crystal	case	functional	remark	¹⁷O NMR quadrupolar coupling parameter C_Q [MHz]
melt-quenched amorphous InGaZnO<sub>4</sub> (quench rate 3 K/ps)	O atom (bonded to 1 In, 2 Ga and 1 Zn; 3.35 Å from the defect) at interstitial H (charge +1; as a hydroxyl; nearest metals Ga at 2.3 Å, In at 2.5 Å, In at 2.8 Å, In at 3.1 Å and Zn at 3.2 Å)	LAK on r2SCAN geometries	such values missed their lab check; a learned potential made the glass; the sign means little, as η is near 1	-1.78